{"formula": "tetragonal Ni1 W8", "sg": "I4/mmm, No. 139", "xc": "EAM (force field)", "remark": "without LO-TO splitting", "ω_max(Γ) [cm-1]": 211}
{"formula": "orthorhombic Co3 Pt2 Rh1", "sg": "Pmm2, No. 25", "xc": "MACE-MPA-0 (machine-learned potential)", "remark": "without LO-TO splitting", "ω_max(Γ) [cm-1]": 215}
{"formula": "anti-K2NiF4-type Sr4Sb2O", "xc": "MACE-MPA-0 (machine-learned potential)", "remark": "without LO-TO splitting", "ω_max(Γ) [cm-1]": 258}
{"formula": "PbMn2F6", "sg": "P-31m", "xc": "PBEsol", "remark": "without LO-TO splitting", "ω_max(Γ) [cm-1]": 407}
{"formula": "Mg2CdHgSe4", "sg": "I-42m", "xc": "PET-OMAD-S (machine-learned potential)", "remark": "without LO-TO splitting", "ω_max(Γ) [cm-1]": 272}
{"formula": "orthorhombic Ge2 Pt1 Se1 Te2", "sg": "Imm2, No. 44", "xc": "PET-OMat-S (machine-learned potential)", "remark": "without LO-TO splitting", "ω_max(Γ) [cm-1]": 246}
{"formula": "cubic Cu4 Hf1 Mg1", "sg": "F-43m, No. 216", "xc": "PET-OMAD-S (machine-learned potential)", "remark": "without LO-TO splitting", "ω_max(Γ) [cm-1]": 313}
{"formula": "TaNbPt", "sg": "Fmmm", "xc": "HSE06", "remark": "without LO-TO splitting", "ω_max(Γ) [cm-1]": 279}
{"formula": "tetragonal Fe1 Pt4 Zn1", "sg": "P4/mmm, No. 123", "xc": "LDA", "remark": "without LO-TO splitting", "ω_max(Γ) [cm-1]": 267}
{"formula": "cubic Ag3P (trisilver phosphide)", "sg": "Pm-3m, No. 221", "xc": "MACE-MPA-0 (machine-learned potential)", "remark": "without LO-TO splitting", "ω_max(Γ) [cm-1]": 335}
{"formula": "tetragonal Mo1 O9 Ti1 W1", "sg": "P4mm, No. 99", "xc": "SevenNet-l3i5 (machine-learned potential)", "remark": "without LO-TO splitting", "ω_max(Γ) [cm-1]": 888}
{"formula": "CsInBiH", "sg": "P3m1", "xc": "BLYP", "remark": "without LO-TO splitting", "ω_max(Γ) [cm-1]": 1235}
{"formula": "Nb2Co8NiGa", "sg": "P3m1", "xc": "SevenNet-0 (machine-learned potential)", "remark": "without LO-TO splitting", "ω_max(Γ) [cm-1]": 359}
{"formula": "tetragonal F4 La1 Li1", "sg": "P4/mmm, No. 123", "xc": "PBEsol", "remark": "without LO-TO splitting", "ω_max(Γ) [cm-1]": 393}
{"formula": "cubic Rh1 Sn2", "sg": "Fm-3m, No. 225", "xc": "PBEsol", "remark": "without LO-TO splitting", "ω_max(Γ) [cm-1]": 163}
{"formula": "trigonal Hg4 Mg1 Se8 Zn3", "sg": "P3m1, No. 156", "xc": "PET-MAD-S 1.6 (machine-learned potential)", "remark": "without LO-TO splitting", "ω_max(Γ) [cm-1]": 310}
{"formula": "orthorhombic Ca1 Ga2 Te4", "sg": "Cccm, No. 66", "xc": "PET-OMat-S (machine-learned potential)", "remark": "without LO-TO splitting", "ω_max(Γ) [cm-1]": 227}
{"formula": "trigonal Al3 Co2 Cu4 Pt1", "sg": "P3m1, No. 156", "xc": "MACE-MPA-0 (machine-learned potential)", "remark": "without LO-TO splitting", "ω_max(Γ) [cm-1]": 361}
{"formula": "AuNiP", "sg": "P4/nmm", "xc": "r2SCAN", "remark": "without LO-TO splitting", "ω_max(Γ) [cm-1]": 342}
{"formula": "rhombohedral Hf2 Mn3 Nb1", "sg": "R-3m, No. 166", "xc": "PBEsol", "remark": "without LO-TO splitting", "ω_max(Γ) [cm-1]": 340}
{"formula": "hexagonal Cu1 Ni1 Sn1", "sg": "P-62m, No. 189", "xc": "MACE-MPA-0 (machine-learned potential)", "remark": "without LO-TO splitting", "ω_max(Γ) [cm-1]": 206}
{"formula": "tetragonal Ag1 Ba1 P1 Se4", "sg": "I-4, No. 82", "xc": "SevenNet-0 (machine-learned potential)", "remark": "without LO-TO splitting", "ω_max(Γ) [cm-1]": 369}
{"formula": "orthorhombic As1 B5 P2 Sb2", "sg": "Imm2, No. 44", "xc": "PBEsol", "remark": "without LO-TO splitting", "ω_max(Γ) [cm-1]": 720}
{"formula": "rhombohedral Ba1 Nb1 O6 Sc1 Sr1", "sg": "R3, No. 146", "xc": "MACE-MPA-0 (machine-learned potential)", "remark": "without LO-TO splitting", "ω_max(Γ) [cm-1]": 766}
{"formula": "rhombohedral C2 Ca1 Cd1 O6", "sg": "R-3, No. 148", "case": "lattice parameters set to CaMgC2O6 values", "xc": "PBEsol", "remark": "without LO-TO splitting", "ω_max(Γ) [cm-1]": 1471}
{"formula": "orthorhombic Ca1 Ni1 Si2", "sg": "Cmmm, No. 65", "xc": "PET-OMat-S (machine-learned potential)", "remark": "without LO-TO splitting", "ω_max(Γ) [cm-1]": 425}
{"formula": "Sc2MnCuSi4", "sg": "Amm2", "xc": "PET-OMat-S (machine-learned potential)", "remark": "without LO-TO splitting", "ω_max(Γ) [cm-1]": 454}
{"formula": "Cu6Fe2ZrS8", "sg": "P-4m2", "xc": "MACE-MPA-0 (machine-learned potential)", "remark": "not the ground state; without LO-TO splitting", "ω_max(Γ) [cm-1]": 358}
{"formula": "trigonal Cs1 F6 Rb1 Sn1", "sg": "P312, No. 149", "xc": "SevenNet-l3i5 (machine-learned potential)", "remark": "without LO-TO splitting", "ω_max(Γ) [cm-1]": 497}
{"formula": "hexagonal Al1 Ga1 Rh2 V2", "sg": "P-6m2, No. 187", "xc": "HSE06", "remark": "without LO-TO splitting", "ω_max(Γ) [cm-1]": 348}
{"formula": "trigonal Cd1 Pb2 Se4 Zn1", "sg": "P3m1, No. 156", "xc": "PET-MAD-S 1.6 (machine-learned potential)", "remark": "without LO-TO splitting", "ω_max(Γ) [cm-1]": 195}
{"formula": "cubic YbB12 (ytterbium dodecaboride)", "sg": "Fm-3m, No. 225", "case": "lattice parameters set to PuB12 values", "xc": "r2SCAN", "remark": "without LO-TO splitting", "ω_max(Γ) [cm-1]": 1057}